With r²SCAN, we obtain for SrNi2AsP (I4mm) a small-sphere absorption in water over the 400–700 nm range of 29 μm²/μm³ and a small-sphere absorption in water over the 700–1350 nm range of 9.3 μm²/μm³.
With r2SCAN + SOC, we obtain for As4 Ca2 Co1 Ni3 (P-4m2, tetragonal) a cobalt orbital moment m_orb for S ∥ c of 0.073 μ_B and an orbital moment μ_L of Co for spins parallel to the a axis of 0.071 μ_B.
Calculations on Ag4 Ba2 Ga1 Zn3 (P-4m2, tetragonal) with r²SCAN yield an unscreened free-carrier plasma energy ħω_p of 3.94 eV, a lowest principal unscreened plasma frequency of 3.27 eV, a lowest-energy plasmon of 8.36 eV, a plasmonic quality factor −ε_1/ε_2 at 633 nm of 0.76, a fraction of incident sunlight absorbed by an opaque specimen of 28 % and a luminous transmittance T_lum for a 10 nm thin film of 29 %.
With r2SCAN+rVV10, we obtain for Ag2 Np1 Rb2 Se4 (C2/m, monoclinic) an n-type DOS effective mass of 6.4 m0, an electron effective density of states (Nc) at 300 K of 4.1e+20 cm⁻³, an energy of the next same-spin conduction band above the lowest conduction band of 0.01 eV, a hole eff. mass of 1.1 m0, a valence band DOS mass of 2.6 m0 and a valence band effective density of states N_v at 300 K of 1.1e+20 cm⁻³.
Calculations on In4 Pt4 Y1 (P63/mmc, hexagonal) with r²SCAN yield a mean net atomic charge of Y from Bader analysis of 1.84 e, a mean net atomic charge of Pt from Bader analysis of -1.16 e and a mean net atomic charge of In from Bader analysis of 0.70 e.
With r²SCAN, we obtain for TiCo4Zn3 (I4/mmm) an electric field gradient V_zz at Ti of -0.42 ×10²¹ V/m², a Ti-site field-gradient asymmetry parameter of 0.56, a magnitude of e²qQ/h at the Ti site of 2.53 MHz, a Ti NQR frequency ν_NQR (highest line) of 0.524 MHz, an electric field gradient V_zz at Co of -1.92 ×10²¹ V/m² and a Co-site field-gradient asymmetry parameter of 0.94.
Calculations on Am1 Cd1 O7 Sb1 Ti1 (Imma, orthorhombic) with r²SCAN yield an n-type DOS effective mass of 8.6 m0, an electron effective density of states (Nc) at 300 K of 6.3e+20 cm⁻³, an energy of the next same-spin conduction band above the lowest conduction band of 0.00 eV, an E_CBM(opposite spin) − E_CBM of 0.27 eV, a hole eff. mass of 4.6 m0 and a valence band DOS mass of 5.2 m0.
Calculations on Sc4Ni2CuZn (R-3m) with r²SCAN yield an electric field gradient V_zz at Ni of 0.02 ×10²¹ V/m², an electric field gradient V_zz at Cu of 0.25 ×10²¹ V/m², a Cu-site field-gradient asymmetry parameter of 0.00, a magnitude of e²qQ/h at the Cu site of 1.35 MHz, a Cu NQR frequency ν_NQR (highest line) of 0.676 MHz and an electric field gradient V_zz at Zn of -0.54 ×10²¹ V/m².